Calculated properties

According to HSE06, Fe at an interstitial site (Fe_i) in sapphire (Al2O3) (in its lowest form at each charge) (remark: the spin is unsure; not checked against measurements) has a min eig(P_ij), elastic dipole tensor, q = +2, E_F − E_VBM = 0 (positive for expansion) of 5.9 eV, an intermediate principal double-force moment of the defect (elastic dipole, positive = expansive), charge +2, Fermi level at the top of the valence band of 5.9 eV and a largest principal elastic dipole component, q = +2, Fermi level referenced to and set at the VBM (positive sign for lattice dilation) of 33.8 eV.

At the HSE06 level, interstitial Ni in wurtzite BeO in P63mc (in the lowest form on its migration path) (remark: a rival form or path lies close; not checked against measurements) shows a lowest eigenvalue of the elastic dipole tensor in charge state 0 (positive for lattice expansion) of 18.4 eV, a P_2 (q = 0), elastic dipole tensor eigenvalue with P_1 ≤ P_2 ≤ P_3 (positive for expansion) of 26.2 eV and a largest eigenvalue of the defect force-dipole tensor at charge 0 (positive when the defect expands the lattice) of 27.7 eV.

According to r²SCAN, a pair made of Mg on the Zr site and Nb on the Zr site (Mg_Zr–Nb_Zr) in m-ZrO2 (in its lowest form at each charge) (remark: the pair may not be bound; the supercell may bias an open shell's anisotropy; not checked against measurements) has a min eig(P_ij), elastic dipole tensor, q = -3, E_F − E_VBM = 0 (positive for expansion) of -2.9 eV, an intermediate principal double-force moment of the defect (elastic dipole, positive = expansive), charge -3, Fermi level at the top of the valence band of 0.3 eV and a largest principal elastic dipole component, q = -3, Fermi level referenced to and set at the VBM (positive sign for lattice dilation) of 11.6 eV.

According to r²SCAN, a pair made of Be on the In site and Sn on the In site (Be_In–Sn_In) in zinc blende InP (in its lowest form at each charge) has a lowest eigenvalue of the elastic dipole tensor in charge state 0 (positive for lattice expansion) of -10.7 eV, a P_2 (q = 0), elastic dipole tensor eigenvalue with P_1 ≤ P_2 ≤ P_3 (positive for expansion) of -10.6 eV and a largest eigenvalue of the defect force-dipole tensor at charge 0 (positive when the defect expands the lattice) of -10.2 eV.

According to r²SCAN, a pair made of B on the Si site and Be on the Si site (B_Si–Be_Si) in 4H-SiC (in its lowest form at each charge) (remark: the pair may not be bound; not checked against measurements) has a min eig(P_ij), elastic dipole tensor, q = -2, E_F − E_VBM = 0 (positive for expansion) of -12.2 eV, an intermediate principal double-force moment of the defect (elastic dipole, positive = expansive), charge -2, Fermi level at the top of the valence band of -10.6 eV and a largest principal elastic dipole component, q = -2, Fermi level referenced to and set at the VBM (positive sign for lattice dilation) of -2.7 eV.

According to r²SCAN, a pair made of As on the N site and P on the N site (As_N–P_N) in wurtzite GaN (in its lowest form at each charge) (remark: not checked against measurements) has a min eig(P_ij), elastic dipole tensor, q = +2, E_F − E_VBM = 0 (positive for expansion) of 21.4 eV, an intermediate principal double-force moment of the defect (elastic dipole, positive = expansive), charge +2, Fermi level at the top of the valence band of 42.5 eV and a largest principal elastic dipole component, q = +2, Fermi level referenced to and set at the VBM (positive sign for lattice dilation) of 46.4 eV.

At the HSE06 level, Ir on the Ge site (Ir_Ge) in rutile GeO2 (in its lowest form at each charge) (remark: the supercell may bias an open shell's anisotropy; not checked against measurements) shows a lowest eigenvalue of the elastic dipole tensor in charge state 0 (positive for lattice expansion) of 4.8 eV, a P_2 (q = 0), elastic dipole tensor eigenvalue with P_1 ≤ P_2 ≤ P_3 (positive for expansion) of 6.0 eV and a largest eigenvalue of the defect force-dipole tensor at charge 0 (positive when the defect expands the lattice) of 13.8 eV.

At the r²SCAN level, a pair made of Hf on the Ga site and a native O interstitial (Hf_Ga–O_i) in monoclinic Ga2O3 (in its lowest form at each charge) (remark: not checked against measurements) shows a min eig(P_ij), elastic dipole tensor, q = +1, E_F − E_VBM = 0 (positive for expansion) of 13.3 eV, an intermediate principal double-force moment of the defect (elastic dipole, positive = expansive), charge +1, Fermi level at the top of the valence band of 17.3 eV and a largest principal elastic dipole component, q = +1, Fermi level referenced to and set at the VBM (positive sign for lattice dilation) of 19.7 eV.